## amorphous SiO2 with 4.1 OH per nm², bis(ethylcyclopentadienyl)ruthenium adsorbed on a full inhibitor layer of (diethylamino)trimethylsilane (bound by SiMe3(NEt2) + H* → SiC3H9* + C4H11N; 2.8 per nm²), 1.45 nm² cell
r2SCAN+rVV10 results
remark: not checked against measurements; one patch of a glass that a learned potential made; the slab has a lower form
molecular E_ads, negative for exothermic adsorption: -0.61 eV

## m-HfO₂, pair made of a Zr dopant on a Hf site and an interstitial H atom (Zr_Hf–Hᵢ), charge -1, C1 symmetry, local vibrational mode: the 3rd highest of 3
RPBE at r2SCAN's lattice results
harmonic wavenumber ν̃: 956 cm-1

## the gas-phase dissociative electron attachment e⁻ + NiH → Ni⁻ + H
PBE0-D3(BJ)//ωB97X-D3(BJ) results
remark: not checked against measurements; the double hybrid and the other functionals disagree
minimum energy thermochemically required for the reaction at 0 K: 1.68 eV

## the gas-phase dissociative ionization e⁻ + Hf(NH2)(NMe2)2 → Hf(NH2)(NMe2) + NMe2⁺ + 2 e⁻
B2GP-PLYP-D3(BJ)//ωB97X-D3(BJ) results
remark: not checked against measurements; a ground state's spin is unsure; the ion is taken intact, though it has a lower isomer
minimum energy thermochemically required for the reaction at 0 K: 12.63 eV

## amorphous oxide with a metal composition of In:Ga:Zn = 2:1:1, O atom (bonded to 1 In, 1 Ga and 1 Zn; 2.59 Å from the defect) at interstitial H (charge -1; as H on metal; nearest metals Ga at 1.8 Å, In at 2.0 Å, Zn at 2.5 Å, In at 3.1 Å and Ga at 3.2 Å)
r2SCAN results
remark: such values missed their lab check; a learned potential made the glass; usually not the lowest form at this charge
¹⁷O NMR quadrupolar coupling parameter C_Q: 4.24 MHz
η (EFG): 0.28

## bare Mo(110), surface Mo atom (bonded to 10 Mo, and to C and F of the adsorbate; level with the adsorbate-free surface's top heavy atom; one of 3 alike) beside reacted hexafluorobutadiene (split into C4F4 (on Mo) and 2 × F (on Mo)), coverage 0.89 per nm²
RPBE ΔSCF on r2SCAN+rVV10 geometries results
remark: its lab check passed, but had no case like this; other products may be lower
Mo 3d5/2 XPS peak position on a Fermi-referenced binding-energy scale calibrated with one measured line: 227.86 eV
Mo 3d5/2 binding energy shift relative to the substrate peak: -0.04 eV

## orthorhombic PdSi [Pnma], Si excess of 0.2 at.%
RPBE + dilute-defect thermodynamics results
remark: the same calculation in r2SCAN missed its lab check on diffusion in compounds
effective activation energy for diffusion via Pd vacancies along the b axis at 300 °C (formation + migration): 1.50 eV
effective activation energy for diffusion via Si vacancies along the b axis at 300 °C (formation + migration): 2.21 eV
Ea = E_f + Em for diffusion along [010] mediated by Pd antisite-vacancy pairs at 300 °C, effective value: 4.94 eV
effective Arrhenius activation energy at 300 °C for interstitial diffusion of Pd along [010], defect formation included: 3.75 eV
effective Arrhenius activation energy at 300 °C for interstitial diffusion of Si along [010], defect formation included: 2.30 eV

## the reaction cyclo[CH2CHCHCHCHCH]* → C6H6* + H* on Cu(111)
harmonic transition-state theory on RPBE//rev-vdW-DF2 results
log10 of the forward rate constant in s⁻¹ at 200 °C: 11.5
log10 of the forward rate constant in s⁻¹ at 300 °C: 12.0
log10 of the forward rate constant in s⁻¹ at 400 °C: 12.3
log10 of the backward rate constant in site⁻¹ s⁻¹ at 300 °C and unit coverages: 2.2